Calculated properties

La10Sb3Te3 in P-62m, no. 189 by r2SCAN+rVV10 => volume 32 Å³ per atom
Heusler Cu2HfAl in Fm-3m, (110) surface by r²SCAN => work function 4.5 eV